Simulation summary

The gallium–vacancy pair in Si-I (charge 0, spin 1/2, about Cs symmetry, nucleus: Si with 4 Si at 2.35 to 2.37 Å, 5.95 Å from the atom with the most spin, mean of 2 alike) was studied in HSE06 hybrid DFT (remark: the isotropic part lacks core polarization), where its ²⁹Si isotropic hyperfine coupling constant equals -15.7 MHz and its axial spin-dipolar term b of the ²⁹Si A-tensor (A∥ = a_iso + 2b) equals -3.16 MHz.